First-principles data

## Zr4CoNi (I422), neutral nickel vacancy (VNi), cell size N_atoms = 24
PBEsol results
N(E) within ~0.4 eV of EF: 1.237 states/eV per atom

## Ta3Se4(11-20) surface (P63/m), slab thickness = 10.0 Å
PBEsol results
work function: 4.52 eV